## OH-passivated Si(111) with one OH per outermost Si atom, etch step (*Si)3Si(OH) + H2O(g) + H2O(g) → (*Si)2Si(OH)2 + *SiH + H2O(g) (H2O breaking the Si-Si back bond, with a second H2O as the proton's relay), 1.15 nm² supercell
r²SCAN+rVV10 results
remark: its k-points omit Γ, so the gap may be too wide
energy of the highest occupied state of the initial slab, referenced to vacuum: -4.56 eV
position of the slab's lowest empty level prior to reaction, with the vacuum level set to zero: -3.26 eV
E_HOMO of the reacted slab (E_vac = 0, any gas product removed): -4.79 eV
slab LUMO energy vs. vacuum after reaction, with any gas-phase product removed: -3.50 eV

## hydroxylated β-Ga2O3(010) facet with 5.8 terminal OH and 5.8 bridging OH per square nanometre, reaction O-H* + Sn(NMe2)4 → O-Sn(NMe2)3* + HNMe2 (first ligand exchange), 1.37 nm² surface cell
r²SCAN+rVV10 results
post-reaction HOMO level of the slab relative to E_vac (any gaseous by-product removed): -4.99 eV
E_LUMO of the reacted slab vs. vacuum (any gas-phase product removed): -3.12 eV
difference in surface-normal dipole per cell, reacted surface without any gaseous product minus the step's starting surface (positive towards the vacuum): 0.29 e Å

## hydroxylated α-cristobalite SiO2(101) (single silanols, 4.9 OH/nm²), reaction Y-O-H* + ZrCl4 → Y-O-ZrCl3* + HCl (next cycle's ligand exchange; following O-H* + YCp3 → O-Y(C5H5)2* + CpH and then O-Y(C5H5)2* + H2O → O-Y(C5H5)(OH)* + CpH and then O-Y(C5H5)(OH)* + H2O → O-Y(OH)2* + CpH; the grafted Y is bonded to three O and one OH of the surface), 1.63 nm² surface cell
r²SCAN+rVV10 results
remark: a surface group had already gained or lost an atom, unlike in the equation; the starting fragment isn't quite the equation's
energy of the slab's highest occupied state with respect to vacuum prior to reaction: -6.86 eV
slab ε_LUMO referenced to the vacuum level (before reaction): -1.23 eV
outward dipole moment of the cell at the transition state relative to the unreacted surface: -0.52 e Å

## amorphous Si2N2O with 1.7 NH2, 3.4 OH and 3.4 NH per nm², etch step (*N)(*O)2Si(NH2) + H2O(g) → (*N)(*O)Si(NH2)(OH) + *OH (H2O breaking the Si-O back bond), at the Si that starts bonded to O at 1.63, O at 1.64, N at 1.71 and N at 1.72 Å, whose 1.63 Å bond breaks, 1.18 nm² cell
r²SCAN+rVV10 results
remark: one patch of a glass that a learned potential made; one site of one small amorphous model; the surface is metastable, as it has a lower form
energy of the highest occupied state of the initial slab, referenced to vacuum: -5.58 eV
position of the slab's lowest empty level prior to reaction, with the vacuum level set to zero: -1.14 eV

## β-Si3N4(0001) with 6.0 NH2 and 6.0 NH per nm², reaction N-H* + SiBr4 → N-SiBr3* + HBr (first ligand exchange), 1.50 nm² cell
r²SCAN+rVV10 results
energy of the slab's highest occupied state with respect to vacuum prior to reaction: -4.24 eV
slab ε_LUMO referenced to the vacuum level (before reaction): -0.54 eV
post-reaction HOMO level of the slab relative to E_vac (any gaseous by-product removed): -4.88 eV
E_LUMO of the reacted slab vs. vacuum (any gas-phase product removed): -1.62 eV

## non-crystalline InGaZnO4 bearing 6.9 surface OH groups per nm², reaction OH* + H2S → SH* + H2O (surface group's replacement), 1.16 nm² surface cell
r²SCAN+rVV10 results
remark: one patch of a glass that a learned potential made
energy of the slab's highest occupied state with respect to vacuum prior to reaction: -5.86 eV
slab ε_LUMO referenced to the vacuum level (before reaction): -3.99 eV

## hydroxylated α-Al2O3(0001), with 15.3 bridging OH per nm², reaction O-H* + (O)2GaEt* → (O)3Ga* + C2H6 (later ligand exchange; following O-H* + GaEt3 → O-GaEt2* + C2H6 and then O-H* + O-GaEt2* → (O)2GaEt* + C2H6; the grafted Ga is bonded to two O and one OH of the surface), 1.37 nm² cell
r²SCAN+rVV10 results
energy of the slab's highest occupied state with respect to vacuum prior to reaction: -5.56 eV
slab ε_LUMO referenced to the vacuum level (before reaction): -0.75 eV
outward dipole moment of the cell at the transition state relative to the unreacted surface: 0.14 e Å